Calculations on double perovskite La2O6PtZn with r²SCAN shifted to the HSE06 gap yield a static refractive index n(0) of 2.29, a high-frequency dielectric constant of 5.25, a RI at 589 nm of 2.37, a static electronic birefringence of 0.025, a birefringence (λ = 589 nm) of 0.028 and a ν_d of 21. With r²SCAN shifted to the HSE06 gap, we obtain for RbGe3NbO9 [P-6c2] a static refractive index n(0) of 1.74, a high-frequency dielectric constant of 3.04, a RI at 589 nm of 1.78, a static electronic birefringence of 0.038, a birefringence (λ = 589 nm) of 0.045 and a ν_d of 35. Calculations on FrTl5Br6 [C2/m] with r²SCAN+rVV10 shifted to the HSE06 gap yield a static refractive index n(0) of 2.09, a high-frequency dielectric constant of 4.35, a RI at 589 nm of 2.19, a static electronic birefringence of 0.015, a birefringence (λ = 589 nm) of 0.017 and a ν_d of 14. Calculations on monoclinic Rb2S6Sr2U [C2/m] with r²SCAN+rVV10 shifted to the HSE06 gap yield a static refractive index n(0) of 2.09, a high-frequency dielectric constant of 4.36, a RI at 589 nm of 2.24, a static electronic birefringence of 0.094, a birefringence (λ = 589 nm) of 0.139 and a direct absorption edge (α = 1 μm⁻¹) of 2.83 eV.